compound; system; method; remark; result
cleavage of the HOCO2–H bond in gas-phase CO(OH)2; parent molecule: carbonic acid; CCSD(T)//ωB97X-D3(BJ); not checked against measurements; bond dissociation energy (BDE) at 0 K 4.72 eV
NH3 on Al-terminated θ-CuAl2(001); -; detailed balance with unit sticking on rev-vdW-DF2; this method missed its lab check on binding energies; "common logarithm of the desorption rate coefficient k_des in s⁻¹ at 200 °C 6.7; common logarithm of the desorption rate coefficient k_des in s⁻¹ at 300 °C 8.2; common logarithm of the desorption rate coefficient k_des in s⁻¹ at 400 °C 9.2"